{"compound": "trigonal Co-Ru-Ni compound CoRu₂Ni", "space_group": "P3m1, No. 156", "method": "r²SCAN", "magnetic moment [μB/atom]": 0.6}